First-principles data

compound  case  functional  remark  lower limit of log10 of the uptake rate on Mo(110) over that on Si3N4 (250 °C)  lower limit of log10 of the uptake rate on Mo(110) over that on Si3N4 (400 °C)  upper limit of log10 of the uptake rate on Mo(110) over that on Si3N4 (250 °C)  upper limit of log10 of the uptake rate on Mo(110) over that on Si3N4 (400 °C)
bare Mo(110) versus amorphous Si3N4 with surface densities of 4.3 nm⁻² NH2 and 4.3 nm⁻² NH  initial uptake of MoO2Cl2 after the inhibitor trichloro(propyl)silane (100 Pa; a full layer wherever it stays), 10 Pa precursor partial pressure  transition-state theory on r2SCAN+rVV10 (no better than guessing on published processes)  this method missed its lab check on sticking probabilities; first steps on ideal surfaces, not a film's selectivity; one patch of a glass that a learned potential made; the limits are for a further step that takes 1 s or no time; the slab has a lower form; this approach missed its lab check on selectivity; uptake on Mo(110) may be too high; uptake on Si3N4 is rough  5.7  1.3  9.0  8.0